Computed values

According to r2SCAN meta-GGA, O-vacancy defect near the interface between Al2O3 and Ge(001) (6.0 Å into the amorphous Al2O3 from interface 1, the upper (001) face of Ge against Al2O3, total charge +1, reaction: H in the O vacancy → the vacancy + H on a nearby anion) (remark: one path at one site in one model; a route with other bond changes is lower; only H's modes are counted; not checked against measurements) has a zero-point correction to the forward barrier (with hydrogen) of -0.052 eV, a zero-point correction to the forward barrier (with deuterium) of -0.037 eV, a zero-point correction to the reverse barrier (with hydrogen) of -0.178 eV, a zero-point correction to the reverse barrier (with deuterium) of -0.126 eV, a zero-point correction to the reaction energy (with hydrogen) of 0.126 eV and a zero-point correction to the reaction energy (with deuterium) of 0.089 eV. At the PBEsol on HSE06 geometries level, the (Be_B + C_N) complex in h-boron nitride (at the measured lattice, charge 0, spin 1, about C2v symmetry, nucleus: B with 2 N at 1.42 to 1.44 Å and 1 C at 1.50 Å, 1.5 Å from the atom with the most spin, mean of 2 alike) (remark: the ground state is unsure) shows an isotropic ¹¹B hyperfine coupling a of -6.97 MHz, an axial ¹¹B hyperfine coupling b (A∥ = a + 2b) of 3.15 MHz, a quadrupole coupling eQVzz/h of ¹¹B of 3.56 MHz and a net spin on the atom (in its Voronoi cell) of 0.056 electrons.